* tetragonal ordered Cs0.5Rb0.5CuF4 (space group I-4): DFT-HSE06 calculated energy gap 3.93 eV